Computed values

crystal, symmetry, case, theory, remark, result
Ra2SrMoO6, I4/m, -, r²SCAN+U, -, cell volume per atom 16.3 Å³ per atom
Ca₂AsSe, "R3̄m, #166", -, r2SCAN, -, density 3.67 g cm⁻³; cohesive energy (E_coh) 4.02 eV per atom; electronic density of states at the Fermi level N(E_F) 0.385 per eV per atom
CdZn₃(CN₂)₄, "C222, #21", -, HSE06, -, calculated band-gap energy 3.86 eV
Bi2TeSe2, R3m, -, r2SCAN, -, modulus of rigidity 14 GPa; elastic modulus 35 GPa
GaSiCN, "R3m, #160", -, r²SCANh, -, calculated band-gap energy 3.16 eV
BeAlAsTe, "R3m, #160", "temperature: 300, grain: 20", "Boltzmann equation in PET-MAD, on a structure that the potential relaxed and DFT didn't", -, "isotropic average of the lattice thermal conductivity κ_l at 300 K from MLP-based BTE calculations 54.36 W/m-K; MLIP-BTE lattice thermal conductivity κ_L in the best-conducting direction at 300 K 58.09 W/m-K; lowest directional lattice thermal conductivity at 300 K from the Boltzmann transport equation with a machine-learning interatomic potential 46.90 W/m-K; κ_ph anisotropy ratio (max/min, 300 K, MLFF + BTE) 1.24; directionally averaged lattice thermal conductivity κ_L of the isotopically pure crystal at 300 K from the phonon BTE with an ML potential 62.93 W/m-K; mean relative phonon linewidth at 300 K (BTE, machine-learning potential) 0.35 %"
CaCdO₂ (calcium cadmium oxide), "R3̄m, #166", "temperature: 600, bands: hse06, doping: 21", r²SCAN's bands fitted to HSE06's (with spin-orbit coupling), -, HSE06+SOC band gap of the bands used (negative for band overlap) 3.35 eV
TbSb₂ (terbium antimonide), "Cmce, #64", -, r²SCAN+rVV10, -, formation energy per atom -0.91 eV per atom
HfWRe₂N₆ (hafnium tungsten rhenium nitride), "Cmcm, #63", (101) surface plane, r2SCAN, may be polar, γ_surf 2.50 J m⁻²
MoTc6N, R-3, -, r2SCAN, -, density 10.84 g cm⁻³; decomposition energy (negative if stable) 111 meV/atom; cohesive energy (E_coh) 6.02 eV per atom; electronic density of states at the Fermi level N(E_F) 0.93 per eV per atom
InSnTaO₆ (indium tin tantalum oxide), "P4₂nm, #102", (100) surface plane, r2SCAN, -, γ_surf 1.29 J m⁻²
Nd4Zn12PbSnGe4, Pmm2, -, "r²SCAN, Reuss's bound at 300 K", -, "B_R (300 K, r2SCAN) 70.6 GPa"
BaAc₃Co₃NiC₈, "P4₁, #76", -, r²SCAN+rVV10, -, cell volume per atom 14.6 Å³ per atom
Sn₅S₆ (tin sulfide), "C2/m, #12", -, r²SCAN+rVV10, -, bulk elastic modulus 45 GPa
SrSmNiO₄ (strontium samarium nickel oxide), "I4mm, #107", -, r2SCAN, 4f moments left out; the magnetic order is undecided, net magnetization 0.00 μ_B/atom
SnSi, P63mc, -, HSE06 with spin-orbit coupling, -, "E_g,dir − E_g (HSE06+SOC) 0.00 eV; HSE06 band gap reduction due to spin-orbit coupling 0.10 eV"
Sc3GaO, Pm-3m, spin-orbit: if heavy, anisotropic Eliashberg theory in r²SCAN, -, r2SCAN superconducting critical temperature from the anisotropic Eliashberg equations with any spin–orbit coupling (SOC) correction applied 0.4 K
HfGeAs, "P4/nmm, #129", -, r2SCAN, -, density 9.78 g cm⁻³; decomposition energy (negative if stable) 54 meV/atom; cohesive energy (E_coh) 5.08 eV per atom; electronic density of states at the Fermi level N(E_F) 0.31 per eV per atom
Pt2ZrSe4, I41/a, -, r²SCAN+rVV10, -, cell volume per atom 20.6 Å³ per atom
Eu₂Ta₄WMoS₁₂, "Amm2, #38", -, HSE06, -, calculated band-gap energy 1.50 eV
Ho3Sc2Al4, P63/mcm, -, "r²SCAN, from the optical spectrum", -, free-carrier plasma energy 2.18 eV
NiPd₃O₈ (nickel palladium oxide), "C2/m, #12", "(311̄) surface plane, without spin polarization", r2SCAN, -, γ_surf 1.59 J m⁻²
Cs4ZnGa2SnTe8, Cc, temperature: 300, r2SCAN, -, c-axis κ_lat at 300 K from first-principles Boltzmann transport (r²SCAN) 0.17 W/m-K
Na₄WO₅ (sodium tungsten oxide), "P2₁/c, #14", -, r2SCAN, -, density 5.03 g cm⁻³; decomposition energy (negative if stable) -136 meV/atom; cohesive energy (E_coh) 4.83 eV per atom